DFT results

In$_{2}$N (space group R3m, #160), without spin polarization by r²SCAN => enthalpy of formation 0.0 eV/atom
Ba$_{3}$Mo$_{2}$As$_{4}$ (space group Cmcm, #63) by r²SCAN => total magnetic moment per atom 0.0 μB/atom
Ni3CoO4 (space group R-3m), (01-18) surface by r²SCAN => γ$_{surf}$ 1.1 J/m²
Mn$_{5}$PtAs$_{2}$ (space group Pmm2, #25) by r²SCAN+rVV10 => enthalpy of formation -0.4 eV/atom
Fe6SiP2 (space group P-6) by r²SCAN => theoretical density 7.01 g/cc, energy relative to the most stable decomposition products 44 meV per atom, cohesive energy 4.64 eV/atom, DOS(E$_{F}$) 0.59 per eV per atom
Sr$_{3}$MnO$_{5}$ (space group P4/nmm, #129) by r²SCAN+U => site magnetic moment (max.) 2.53 Bohr magnetons, saturation magnetisation μ_0M_s 0.00 T, magnetic energy difference ΔE = E$_{other}$ − E$_{FM}$ (lowest-energy other order) -64 meV per magnetic atom
La2FeIrO6 (space group P21/c), start: r²SCAN by spin-polarised G0W0 from r²SCAN => energy of the lowest unoccupied d state above the CBM (G0W0 from r2SCAN) 0.00 eV
CaLaMgNbO$_{6}$ (space group P2$_{1}$, #4) by r²SCAN+U => total magnetic moment per atom 0.0 μB/atom
TeS2 (space group C2), (100) surface by r²SCAN+D4 => ionisation energy 5.6 eV
Ag2MnCO2F6 (space group P-1), (001) surface by r²SCAN => γ$_{surf}$ 0.1 J/m²
Be$_{4}$Al$_{5}$V$_{3}$O$_{16}$ (space group P2$_{1}$/m, #11) by r²SCAN+U => calculated energy band gap 1.3 eV
W$_{3}$Sn$_{2}$ (space group P-3m1, #164) by r²SCAN => V/N 23 Å3/atom
VSCl (space group I4$_{1}$md, #109) by r²SCAN+rVV10 => V/N 21 Å3/atom
(20-21) VWFe$_{6}$ surface (space group P-6m2, #187) by r²SCAN => γ$_{surf}$ 2.4 J/m²
In2B (space group R-3m) by r²SCAN => theoretical density 6.33 g/cc, cohesive energy 3.58 eV/atom, DOS(E$_{F}$) 0.30 per eV per atom
Sc$_{2}$Fe$_{3}$Si$_{3}$ (space group Cmcm, #63) by r²SCAN => V/N 14 Å3/atom